Σ61 (954)[-111] symmetric tilt grain boundary in fcc Al; RPBE (remark: not checked against measurements); work of separation into two free surfaces 1.27 J/m²
single gas-phase pair of neutral Cu and Ta atoms, lowest electronic state found, classical scattering by the repulsive part of the potential, by centre-of-mass energy; scalar-relativistic ωB97M-V (remark: not checked against measurements); momentum-transfer cross section at 100 eV 4.13 Å²; momentum-transfer cross section at 300 eV 2.69 Å²; momentum-transfer cross section at 1000 eV 1.57 Å²; momentum-transfer cross section at 3000 eV 0.888 Å²
reaction Ru(chd)* → Ru(cyclo[CH2CHCHCHCHCH])* + H* on Ru(10-11), chd: 1,3-cyclohexadiene; RPBE//rev-vdW-DF2 (remark: this method puts whole depositions too far uphill); reaction energy for separately adsorbed reactants and products -0.35 eV
missing O atom near the interface of amorphous HfO<sub>2</sub> with amorphous InGaZn<sub>4</sub>O<sub>7</sub>, 5.5 Å into the amorphous InGaZn4O7 from interface 1, at a site bonded to 1 In + 3 Zn, Fermi level at the VBM of amorphous InGaZn4O7, against O2 molecules; HISS (remark: one site in one model; a nearby site is lower; a lower state of another sort isn't counted; not converged with the cell's size; a lower structure may be missing; not checked against measurements); formation energy, charge state +2 -2.11 eV
rutile tin dioxide, Ta<sub>Sn</sub> defect, charge +1, no free-carrier scattering, 1e20 defects/cm³, averaged over directions; r2SCAN + T-matrix and Boltzmann transport (remark: this method missed its lab check on dopants that give free carriers; the defect's scattering is probably a little low); lattice thermal conductivity κ<sub>L</sub> at 200 K 56.5 W m⁻¹ K⁻¹; lattice thermal conductivity κ<sub>L</sub> at 400 K 27.6 W m⁻¹ K⁻¹; lattice thermal conductivity κ<sub>L</sub> at 600 K 18.4 W m⁻¹ K⁻¹
reaction Al(N(CH3)2)2(Cp)* → Al(N(CH3)2)(Cp)* + N(CH3)2* on Al-terminated γ-TiAl(110); rev-vdW-DF2 (remark: this method puts whole depositions too far uphill); reaction energy for separately adsorbed reactants and products -0.34 eV
C54 titanium disilicide, vacancy-mediated zinc diffusion on the titanium sublattice, path: the lowest for long-range travel along one line; RPBE (remark: not checked against measurements); E<sub>mig</sub> 3.55 eV; migration volume ΔV<sub>m</sub> = ∂E<sub>m</sub>/∂P 11.0 Å^3; rate of change of the diffusion barrier with equibiaxial tensile strain in the (001) plane -128 meV/%; change in migration barrier per unit tensile strain, uniaxial stress along [100] -20 meV/%
wurtzite BeO with 16.7% Zn on the cation sublattice, stress-free, one quasi-random Be40Zn8O48 cell, single domain; r2SCAN+rVV10 (remark: not checked against measurements); piezoelectric charge constant d33 1.7 pm/V; piezoelectric charge constant d31 -0.9 pm/V; piezoelectric charge constant d15 -1.3 pm/V; clamped-film piezoelectric coefficient d33,f along c 1.20 pm/V
α-cristobalite SiO<sub>2</sub>(101) with 4.9 single Si-OH groups per nm², etch step (*O)SiF3 + HCl(g) → *OH + SiClF3(g) (HCl breaking the last Si-O back bond; once the site has reacted with 2 HF), 1.63 nm² cell; transition-state theory on ωB97M-V//r2SCAN+rVV10 with a CCSD(T) cluster correction (remark: r2SCAN+rVV10 missed its lab check on barriers); log10(rate/s⁻¹) per free site, from the gas at 1 Torr and 25 °C -17.1; log10(rate/s⁻¹) per free site, from the gas at 1 Torr and 250 °C -9.0; log10(rate/s⁻¹) per free site, from the gas at 1 Torr and 600 °C -4.5; common logarithm of the elementary-step rate constant in s⁻¹ at 25 °C, referenced to the adsorbed state -13.9; common logarithm of the elementary-step rate constant in s⁻¹ at 250 °C, referenced to the adsorbed state -3.0; common logarithm of the elementary-step rate constant in s⁻¹ at 600 °C, referenced to the adsorbed state 2.8
polar orthorhombic (Pca21) HfO2 with In on 12.5% of the cation sites and Nb on 12.5% of the cation sites, stress-free, one quasi-random Hf24In4Nb4O64 cell; r2SCAN+rVV10 (remark: not checked against measurements); lattice constant a 5.238 Å; unit-cell dimension along the b axis 5.008 Å; c 5.048 Å
gallium zinc oxide (amorphous, 5 Ga per 1 Zn), O atom (bonded to 3 Ga; to 4 Ga without the defect; 3.36 Å from the defect) at interstitial H (charge +1; as a hydroxyl; nearest metals Ga at 2.3 Å, Ga at 2.4 Å, Ga at 2.5 Å, Ga at 2.5 Å and Ga at 3.1 Å); LAK on r2SCAN geometries (remark: such values missed their lab check; a learned potential made the glass); ¹⁷O quadrupolar coupling constant C_Q 3.84 MHz
organosilica glass (SiCOH) with Si:CH3 = 3:1 (model composition Si<sub>30</sub>C<sub>10</sub>O<sub>55</sub>H<sub>30</sub>), reaction Si-CH3 + NH3 → Si-NH2 + CH4 of one molecule with one Si-CH3 bond, at one 1.83 Å bond picked for a low product, with the attacked Si bonded to 3 O and 1 C, and the leaving C to 3 H and 1 Si at angles of 109°, 112° and 113° to the bond, in the product; r2SCAN+rVV10 (remark: the glass is a bond-switching model); Bader effective charge of the Si being attacked 3.23 e; partial charge (Bader) on the molecule's N -1.64 e
polar orthorhombic (space group No. 29) Hf<sub>0.5</sub>Zr<sub>0.5</sub>O<sub>2</sub> co-substituted with La (3.12% of cation sites) and Ga (3.12% of cation sites) plus compensating O-site vacancies (1.56% of O sites), stress-free, one quasi-random Hf15Zr15LaGaO63 cell; r2SCAN (remark: not checked against measurements); K<sub>VRH</sub> 194 GPa; shear modulus (Voigt–Reuss–Hill average) 103 GPa
monoclinic (P21/c) HfO2 with Tb on 12.5% of the cation sites and compensating vacancies on 3.12% of the O sites, stress-free, one quasi-random Hf28Tb4O62 cell; PBEsol (remark: not checked against measurements); shortest pseudocubic lattice parameter 5.150 Å; second-longest pseudocubic lattice parameter 5.201 Å; largest pseudocubic lattice parameter 5.305 Å
monoclinic hafnium oxide (P2<sub>1</sub>/c), (100) facet, baddeleyite structure, axes a < b < c, β = 100°, 20.2 Å slab, relaxed in the 1×1 cell, cut between atomic planes 0.72 Å apart, with O outermost on both sides; r2SCAN (remark: may be a surface state); E<sub>vac</sub> − E<sub>HOMO</sub> 7.54 eV
adsorbed CH<sub>2</sub>C(O)CHC(CH)O on Pt(111); rev-vdW-DF2 (remark: this method missed its lab check); E<sub>f</sub> [CH<sub>4</sub>(g)/H<sub>2</sub>O(g)/H<sub>2</sub>(g) reference] 6.02 eV
Ge(111) surface with Cl termination, reaction H(g) + Cl* → HCl(g) (abstraction by a radical) at a surface Ge atom, 1.25 nm² cell; RPBE//r2SCAN+rVV10 (remark: not checked against measurements); adsorption energy prior to reaction, negative for binding 0.02 eV; E<sub>rxn</sub> (separated products vs. separated reactants) -1.37 eV; reaction energy to the adsorbed product state, referenced to the separated reactants, before desorption -1.29 eV; ΔE<sub>des</sub> of the gaseous product -0.07 eV
ZnO:F (P6₃mc) with [F] = 5.9×10²⁰ cm⁻³ (1.39% of O sites), periodic array of neutral dopants, at the undoped r2SCAN lattice, no spin-orbit coupling; LAK on r2SCAN geometries (remark: not checked against measurements); penetration of the Fermi level into the conduction band of the impurity-free host with as many electrons in a uniform positive background 0.836 eV
low-density amorphous InGaZnO<sub>4</sub> (5.53 g/cm³) with one O atom replaced by N, at an O site originally bonded to In at 2.13 Å, In at 2.16 Å, In at 2.22 Å, In at 2.34 Å; DD-PBE0 (remark: a learned potential made the glass; not checked against measurements, and a related check on crystals missed; one site in one model); transition level ε(+/-) measured down from the CBM 1.43 eV; transition level ε(+/-) measured from the VBM 2.06 eV
Σ13 (320)[001] symmetric tilt grain boundary in rock-salt TiN; PBEsol + Landauer transport (remark: the same calculation in r2SCAN missed its lab check on pure metals' clean boundaries); area-specific resistance 1.03 fΩ m²; mean electron reflectivity 56.2 %; Landauer–Büttiker conductance per unit area 0.5452 ×10¹⁵ S/m²
zinc blende boron phosphide, Mg<sub>B</sub> defect; r2SCAN with HSE06 band edges (remark: this method missed its lab check); transition level ε(0/-) measured from the VBM 0.77 eV; transition level ε(0/-) measured down from the CBM 1.19 eV
Ga2O3 (C2/m), β-gallia-type structure, axes b < c < a, β = 104°, in tension along [10-1], other stresses relaxed; r2SCAN (remark: not checked against measurements; in r2SCAN an instability sets in before the peak); engineering tensile strain at peak stress 10 %
HF adsorbed on Co(0001), with a full layer of H in fcc hollows, coverage 1.19 per nm², intact; rev-vdW-DF2 (remark: not checked against measurements); E<sub>ad</sub> (negative values indicate attraction to the surface) -0.12 eV
the reaction AlH2I* → AlHI* + H* on Al/Ir-terminated IrAl(110); harmonic transition-state theory on rev-vdW-DF2 (remark: this method missed its lab check on barriers; a bond is so stretched that an adsorbate may be little more than its pieces); log10(k<sub>1</sub>/s⁻¹), forward step, T = 200 °C 12.6; log10(k<sub>1</sub>/s⁻¹), forward step, T = 300 °C 12.8; log10(k<sub>1</sub>/s⁻¹), forward step, T = 400 °C 12.9; base-10 logarithm of the per-site reverse rate constant in s⁻¹ at 300 °C and unit coverages 9.9